Calculated properties

crystal  symmetry  system  method  remark  magnetization M [μB/atom]
CaMgVI<sub>6</sub>  P312, trigonal  +2% biaxial strain parallel to (0001), zero out-of-plane strain  r2SCAN+D3(BJ)  -  0.33
NbAl<sub>2</sub>Mn<sub>3</sub>  P4/mmm, tetragonal  -  HISS  -  1.52
TiCu<sub>2</sub>Pd  P4/mmm, tetragonal  -  optB86b-vdW  -  0.30
NiSnO<sub>3</sub> (nickel stannate)  R-3, rhombohedral  -  HSE  -  0.40
CoB (cobalt monoboride)  P6<sub>3</sub>/mmc, hexagonal  lattice parameters set to IrB values  AM05  -  0.00
WNi<sub>3</sub>  Pm-3m, cubic  -  OFR2  -  0.45
Rb<sub>2</sub>MoCl<sub>4</sub>Br<sub>2</sub>  I4/mmm, tetragonal  lattice parameters set to Cs<sub>2</sub>MoCl<sub>4</sub>Br<sub>2</sub> values  HISS  -  0.22
Gd2Ni2Sn  Immm  -  r²SCAN  -  2.89
CoCu<sub>2</sub>  P-62m, hexagonal  -  GGA-PBEsol  -  0.53
Ta<sub>3</sub>Fe  P4/mmm, tetragonal  -  LDA  -  0.08
Ba<sub>2</sub>FeO<sub>3</sub>  Immm, orthorhombic  -  HISS  doubtful: it relaxed to a cell whose proportions differ from the given one's by over 8%  0.67
Mg4MnSe2Te3  Imm2  on the lattice of Cd4MnSe2Te3  r²SCAN  -  0.50